## gaseous ScH(OiPr)2, name: hydridodiisopropoxoscandium
B2GP-PLYP-D3(BJ)//ωB97X-D3(BJ) results
remark: not checked against measurements
vertical IP: 9.03 eV
IP_ad (cation rearranges during geometry optimization): 7.40 eV
vertical electron affinity EA_v: 0.14 eV
AEA: 0.38 eV
anion VDE: 0.58 eV